Computed values

When initially clean m-HfO$_{2}$($\bar{1}$11) after O → 2 Br exchange at 6.9 O sites per nm² (surface unit cell of 1.31 nm²) is calculated with r2SCAN+rVV10 (remark: a rebuilt layer, which a real surface needn't reach), the shift of the vacuum level from the unmodified surface (against the potential deep in the slab) is 2.04 eV.